First-principles data

Calculations on the aqueous cleavage of the In-P bond of In(OH)2(H2O)-PH2 (a cluster model of InP) by acid hydrolysis with H3O⁺ (3 further explicit waters, etchant at 1 mol/L, hydrolysis) with ωB97M-V/SMD//B3LYP-D4 (remark: this method missed its lab check; the change with temperature is unreliable; the metal has fewer neighbors than in many solids, so may react far more easily than its film; the metal may hold too few waters; ωB97M-V's barriers on metals are below measured ones) yield a Δ‡G at 80 °C (greatest increase from the reactants or any preceding local minimum) of 102.3 kJ mol⁻¹, a log₁₀(k_TST/s⁻¹) per bond (80 °C, [etchant] = 1 M) of -2.3, a Δ‡G at 160 °C (greatest increase from the reactants or any preceding local minimum) of 103.1 kJ mol⁻¹ and a log₁₀(k_TST/s⁻¹) per bond (160 °C, [etchant] = 1 M) of 0.5. With ωB97M-V/SMD//B3LYP-D4, we obtain for the aqueous cleavage of the Si-O bond of SiF3-OSi(OH)3 (a cluster model of SiO2) by H3PO4 with H3O⁺ (3 further explicit waters, etchant at 1 mol/L, its parts already together, associative path) (remark: this method missed its lab check; the change with temperature is unreliable) a Δ‡G at 80 °C (greatest increase from the reactants or any preceding local minimum) of 62.9 kJ mol⁻¹, a log10 of the Eyring rate constant per bond (s⁻¹) at 80 °C and 1 M preassociated etchant of 3.6, a Δ‡G at 160 °C (greatest increase from the reactants or any preceding local minimum) of 81.2 kJ mol⁻¹ and a log10 of the Eyring rate constant per bond (s⁻¹) at 160 °C and 1 M preassociated etchant of 3.2. With ωB97M-V/SMD//B3LYP-D4, we obtain for Si–O bond cleavage in Si(OSiH₃)₃-OSiH₃ (a cluster model of SiO₂) by HF₂⁻ in aqueous solution (3 extra explicit H2O, [etchant] = 1 M, associative pathway) (remark: this method missed its lab check; the change with temperature is unreliable) a Δ‡G at 80 °C (greatest increase from the reactants or any preceding local minimum) of 66.0 kJ mol⁻¹ and a log₁₀(k_TST/s⁻¹) per bond (80 °C, [etchant] = 1 M) of 3.1. With ωB97M-V/SMD//B3LYP-D4, we obtain for the aqueous cleavage of the B-N bond of B(OH)2-NHSiH3 (a cluster model of SiBN) by water (helped by H3PO4) (3 further explicit waters, etchant at 1 mol/L, associative path) (remark: this method missed its lab check; the change with temperature is unreliable) a Δ‡G at 80 °C (greatest increase from the reactants or any preceding local minimum) of 71.4 kJ mol⁻¹, a log₁₀(k_TST/s⁻¹) per bond (80 °C, [etchant] = 1 M) of 2.3, a Δ‡G at 160 °C (greatest increase from the reactants or any preceding local minimum) of 87.1 kJ mol⁻¹ and a log₁₀(k_TST/s⁻¹) per bond (160 °C, [etchant] = 1 M) of 2.5. With ωB97M-V/SMD//B3LYP-D4, we obtain for the oxidation of Si(OH)₃-SiH₃ (a cluster analogue of silicon) at its Si-Si linkage by H₂O₂ plus HF in aqueous media (3 extra explicit H2O, preassociated etchant at 1 mol/L, multistep oxidation) (remark: this method missed its lab check; the change with temperature is unreliable) a Δ‡G at 80 °C (greatest increase from the reactants or any preceding local minimum) of 109.5 kJ mol⁻¹ and a log10 of the Eyring rate constant per bond (s⁻¹) at 80 °C and 1 M preassociated etchant of -3.3. With ωB97M-V/SMD//B3LYP-D4, we obtain for the solution-phase Si-Si bond oxidation of Si(SiH₃)₂(OH)-SiH₃ (Si cluster model, oxidizer: H₂O₂, solvent: water) (6 extra explicit H2O, [etchant] = 1 M, multistep oxidation pathway) (remark: this method missed its lab check; the change with temperature is unreliable) a Δ‡G at 80 °C (greatest increase from the reactants or any preceding local minimum) of 98.6 kJ mol⁻¹ and a log₁₀(k_TST/s⁻¹) per bond (80 °C, [etchant] = 1 M) of -1.7. With ωB97M-V/SMD//B3LYP-D4, we obtain for neutral Si–N hydrolysis of Si(NH₂)₂F-NHSiH₃ (Si3N4 cluster model) in water (3 additional explicit water molecules, pure water, associative mechanism) (remark: this method missed its lab check; the change with temperature is unreliable; ωB97M-V's Si-N barriers are far below those from measured etch rates) a Δ‡G at 80 °C (greatest increase from the reactants or any preceding local minimum) of 76.0 kJ mol⁻¹, a log10 of the Eyring rate constant per bond (s⁻¹) in pure water at 80 °C of 1.6, a Δ‡G at 160 °C (greatest increase from the reactants or any preceding local minimum) of 93.3 kJ mol⁻¹ and a log10 of the Eyring rate constant per bond (s⁻¹) in pure water at 160 °C of 1.7. Calculations on the aqueous cleavage of the B-O bond of [B(OH)F2-OSiH3]⁻ (a cluster model of borosilicate glass) by water (3 further explicit waters, in pure water, dissociative path) with ωB97M-V/SMD//B3LYP-D4 (remark: this method missed its lab check; the change with temperature is unreliable; rough, as its top isn't a saddle) yield a Δ‡G at 80 °C (greatest increase from the reactants or any preceding local minimum) of 116.6 kJ mol⁻¹, a log10 of the Eyring rate constant per bond (s⁻¹) in pure water at 80 °C of -4.4, a Δ‡G at 160 °C (greatest increase from the reactants or any preceding local minimum) of 129.0 kJ mol⁻¹ and a log10 of the Eyring rate constant per bond (s⁻¹) in pure water at 160 °C of -2.6.